We ran our DFT code (r2SCAN) on SnSe:Na ([Na] = 10^19.6 cm⁻³, growth temperature 550 °C, anion share 1) and found that its log10 of the hole concentration in cm⁻³ is 20.16, its log10 of the compensating charge concentration in cm⁻³ is 14.64 and its dopant chemical potential relative to saturation is -0.235 eV.

When niobium-doped WSe2 with a dopant concentration of 10^20.7 cm⁻³, grown at 500 °C with anion share 0.6 and a hydrogen partial pressure of 10^0 bar is calculated with VASP (PBEsol with hybrid band edges), the log10 of the hole concentration in cm⁻³ is 19.39, the log10 concentration at the solubility limit (at./cm³) is 21.35 and the dopant chemical potential relative to saturation is -0.112 eV.

When GaAs with 30% AlAs, doped with 10^19.4 cm⁻³ Zn, grown at 850 °C with anion share 0.6 and 10^−1 bar of hydrogen, annealed at 400 °C is calculated with VASP (PBEsol with hybrid band edges), the log10 of the hole concentration in cm⁻³ is 19.39, the log10 of the compensating charge concentration in cm⁻³ is 17.39, the log10 concentration at the solubility limit (at./cm³) is 19.90 and the dopant chemical potential relative to saturation is -0.177 eV.

We ran VASP (PBEsol with hybrid band edges) on SnS:Na ([Na] = 10^18.6 cm⁻³, growth temperature 400 °C, anion share 1) and found that its log10 of the hole concentration in cm⁻³ is 18.95, its thermal ionisation energy of the acceptor is 0.00140 eV, its log10 concentration at the solubility limit (at./cm³) is 20.00 and its dopant chemical potential relative to saturation is -0.362 eV.

We ran VASP (PBEsol) on GaSb doped to 10^19.3 cm⁻³ with zinc, grown at 600 °C in 10^−1 bar of hydrogen with the anion chemical potential a fraction 0.7 of the way from the anion-poor to the anion-rich limit, and subsequently annealed at 450 °C and found that its log10 of the hole concentration in cm⁻³ is 19.42, its log10 of the compensating charge concentration in cm⁻³ is 13.87 and its dopant chemical potential relative to saturation is -0.696 eV.

We ran VASP (PBEsol) on WS2, doped with 10^17 cm⁻³ Nb, grown at 900 °C with anion share 0.75 and found that its log10 of the hole concentration in cm⁻³ is 16.80, its log10 concentration at the solubility limit (at./cm³) is 20.78 and its dopant chemical potential relative to saturation is -1.50 eV.

We ran VASP (PBEsol with hybrid band edges) on sodium-doped MgTe with a dopant concentration of 10^19.4 cm⁻³, grown at 300 °C with anion share 0.31 and a hydrogen partial pressure of 10^0 bar (remark: an upper limit) and found that its log10 of the hole concentration in cm⁻³ is 0.0000.

We ran VASP (PBEsol with hybrid band edges) on CuI:Na ([Na] = 10^18 cm⁻³, growth temperature 250 °C, anion share 0.7) and found that its log10 of the hole concentration in cm⁻³ is 18.75, its thermal ionisation energy of the acceptor is 0.150 eV, its log10 of the compensating charge concentration in cm⁻³ is 17.16, its log10 concentration at the solubility limit (at./cm³) is 16.31 and its dopant chemical potential relative to saturation is 0.175 eV.

When 3C-SiC grown at T = 1800 °C with anion share 0.9 and doped with B to a concentration of 10^16 cm^-3 is calculated with VASP (PBEsol with hybrid band edges), the log10 of the hole concentration in cm⁻³ is 15.88, the log10 of the compensating charge concentration in cm⁻³ is 15.02, the log10 concentration at the solubility limit (at./cm³) is 18.82 and the dopant chemical potential relative to saturation is -1.21 eV.

When Cd- and O-doped GaSe (N_Cd = 10^18.3 cm⁻³, N_O = 10^16 cm⁻³, T_growth = 900 °C, anion share = 1) is calculated with our DFT code (r2SCAN), the log10 of the hole concentration in cm⁻³ is 17.70, the thermal ionisation energy of the acceptor is 0.124 eV, the log10 concentration at the solubility limit (at./cm³) is 18.03 and the dopant chemical potential relative to saturation is 0.105 eV.

We ran VASP (PBEsol with hybrid band edges) on Ge, doped with 10^20.45 cm⁻³ Ga, grown at 600 °C and found that its log10 of the hole concentration in cm⁻³ is 20.45 and its thermal ionisation energy of the acceptor is 0.00817 eV.

We ran VASP (PBEsol with hybrid band edges) on co-doped SiGe alloy (Ge fraction: 10%, Ga doping: 10^15.5/cm³, Sb doping: 10^16/cm³, growth: 900 °C in 10^−1 bar hydrogen, post-growth anneal: 300 °C) and found that its log10 of the hole concentration in cm⁻³ is 6.002, its thermal ionisation energy of the acceptor is 0.0396 eV, its log10 of the compensating charge concentration in cm⁻³ is 16 and its dopant chemical potential relative to saturation is -0.784 eV.

When MoS2–WS2 alloy (5% WS2) doped with Ta to 10^20.6 cm⁻³, grown at 800 °C, anion share 0.85 and a hydrogen partial pressure of 10^−4 bar, with a post-growth anneal at 675 °C is calculated with VASP (PBEsol with hybrid band edges) (remark: hydrogen from H2 or its compound with the anion, whichever gives it the lower chemical potential), the log10 of the hole concentration in cm⁻³ is 20.60, the log10 concentration at the solubility limit (at./cm³) is 20.52 and the dopant chemical potential relative to saturation is 0.208 eV.

We ran VASP (PBEsol with hybrid band edges) on GaP, doped with 10^16.8 cm⁻³ Zn, grown at 1000 °C with anion share 0 and 10^−2 bar of hydrogen, annealed at 500 °C and found that its log10 of the hole concentration in cm⁻³ is 16.78, its log10 of the compensating charge concentration in cm⁻³ is 13.07, its log10 concentration at the solubility limit (at./cm³) is 19.00 and its dopant chemical potential relative to saturation is -1.04 eV.

We ran VASP (PBEsol with hybrid band edges) on AlSb with 40% AlAs, doped with 10^19 cm⁻³ Be, grown at 800 °C with anion share 0.5 and found that its log10 of the hole concentration in cm⁻³ is 19.00, its log10 concentration at the solubility limit (at./cm³) is 18.91 and its dopant chemical potential relative to saturation is 0.0395 eV.

When Ge_(1−x)Si_x (x = 35%) doped with 10^19.83 cm⁻³ Ga and grown at 900 °C is calculated with HSE (25% exact exchange in Si, 33% in Ge) defect energies with mass action, the log10 of the hole concentration in cm⁻³ is 19.83.

When a ZnTe–CdTe alloy (45% CdTe) with P and S doping concentrations of 10^20.3 and 10^19.5 cm⁻³, respectively, grown at 1000 °C with anion share 0.85 is calculated with our DFT code (r2SCAN), the log10 of the hole concentration in cm⁻³ is 20.30, the log10 of the compensating charge concentration in cm⁻³ is 17.17, the log10 concentration at the solubility limit (at./cm³) is 19.33 and the dopant chemical potential relative to saturation is 0.497 eV.

When Si, doped with 10^19.5 cm⁻³ In and 10^20 cm⁻³ Sn, grown at 550 °C with 10^0 bar of hydrogen is calculated with VASP (PBEsol with hybrid band edges), the log10 of the hole concentration in cm⁻³ is 18.87, the thermal ionisation energy of the acceptor is 0.0977 eV, the log10 of the compensating charge concentration in cm⁻³ is 13.74 and the dopant chemical potential relative to saturation is 1.28 eV.

When 1100 °C-grown diamond (C) B-doped to 10^18.5 cm⁻³ is calculated with VASP (PBEsol with hybrid band edges), the log10 of the hole concentration in cm⁻³ is 16.11, the log10 concentration at the solubility limit (at./cm³) is 18.23 and the dopant chemical potential relative to saturation is 0.124 eV.

When ZnTe, doped with 10^17.65 cm⁻³ P, grown at 450 °C with anion share 0.31 is calculated with HSE (33% exact exchange) defect energies in mass action, the log10 of the hole concentration in cm⁻³ is 17.56 and the log10 of the compensating charge concentration in cm⁻³ is 12.34.

We ran our DFT code (r2SCAN) on CdTe:As ([As] = 10^18 cm⁻³, growth temperature 900 °C, anion share 0) and found that its log10 of the hole concentration in cm⁻³ is 17.84, its log10 of the compensating charge concentration in cm⁻³ is 16.23 and its dopant chemical potential relative to saturation is -0.797 eV.

When GaAs:Zn ([Zn] = 10^19.15 cm⁻³, growth temperature 850 °C, anion share 0.55) is calculated with our DFT code (r2SCAN), the log10 of the hole concentration in cm⁻³ is 19.15, the thermal ionisation energy of the acceptor is 0.0222 eV and the dopant chemical potential relative to saturation is -0.774 eV.

We ran our DFT code (r2SCAN) on ZnTe:Cu ([Cu] = 10^16.7 cm⁻³, growth temperature 420 °C, anion share 0.6) and found that its log10 of the hole concentration in cm⁻³ is 16.72, its thermal ionisation energy of the acceptor is 0.0873 eV, its log10 concentration at the solubility limit (at./cm³) is 19.22 and its dopant chemical potential relative to saturation is -0.618 eV.

When MoTe2, doped with 10^20.32 cm⁻³ Nb, grown at 800 °C with anion share 0.5 is calculated with HSE06 defect energies in mass action, the log10 of the hole concentration in cm⁻³ is 19.90, the log10 concentration at the solubility limit (at./cm³) is 21.03 and the dopant chemical potential relative to saturation is -0.358 eV.

We ran VASP (PBEsol with hybrid band edges) on GaAs:Be ([Be] = 10^17.6 cm⁻³, growth temperature 600 °C, anion share 1) and found that its log10 of the hole concentration in cm⁻³ is 17.54 and its dopant chemical potential relative to saturation is -0.599 eV.

When 50% GaSb-alloyed GaAs:Cd (N_Cd = 10^18.43 cm⁻³, T_growth = 500 °C, anion share = 0.8) is calculated with VASP (PBEsol), the log10 of the hole concentration in cm⁻³ is 18.60, the log10 concentration at the solubility limit (at./cm³) is 19.93 and the dopant chemical potential relative to saturation is -0.407 eV.

We ran our DFT code (r2SCAN) on gallium-doped silicon grown at 650 °C with a dopant concentration of 10^20.1 cm⁻³ and found that its log10 of the hole concentration in cm⁻³ is 20.10, its thermal ionisation energy of the acceptor is 0.0398 eV and its dopant chemical potential relative to saturation is 0.219 eV.

We ran VASP (PBEsol with hybrid band edges) on GaAs doped to 10^17.35 cm⁻³ with magnesium, grown at 720 °C in 10^−1 bar of hydrogen with the anion chemical potential a fraction 0.4 of the way from the anion-poor to the anion-rich limit, and subsequently annealed at 550 °C and found that its log10 of the hole concentration in cm⁻³ is 17.32, its log10 of the compensating charge concentration in cm⁻³ is 12.83 and its dopant chemical potential relative to saturation is -0.388 eV.

We ran HSE (25% exact exchange, 33% in cubic BN) defect energies in mass action on BAs:Be ([Be] = 10^19.6 cm⁻³, growth temperature 900 °C, anion share 0.5) and found that its log10 of the hole concentration in cm⁻³ is 19.60, its log10 concentration at the solubility limit (at./cm³) is 19.02 and its dopant chemical potential relative to saturation is 0.276 eV.

When AlSb–GaSb alloy (10% GaSb) doped with Zn to 10^18 cm⁻³, grown at 520 °C, anion share 0.5 and a hydrogen partial pressure of 10^−3 bar, with a post-growth anneal at 350 °C is calculated with our DFT code (r2SCAN), the log10 of the hole concentration in cm⁻³ is 17.89, the thermal ionisation energy of the acceptor is 0.0311 eV and the dopant chemical potential relative to saturation is -0.708 eV.

When Li-doped CuAlO2 (10^16 cm⁻³) grown at 1100 °C with an anion share of 1 and a Cu share of 0 is calculated with our DFT code (r2SCAN), the log10 of the hole concentration in cm⁻³ is 19.39, the log10 concentration at the solubility limit (at./cm³) is 19.53 and the dopant chemical potential relative to saturation is -0.968 eV.

We ran VASP (PBEsol with hybrid band edges) on ZnSe with 11% ZnTe, doped with 10^17 cm⁻³ As, grown at 800 °C with anion share 0.5 and found that its log10 of the hole concentration in cm⁻³ is 12.23, its log10 concentration at the solubility limit (at./cm³) is 16.55 and its dopant chemical potential relative to saturation is 0.132 eV.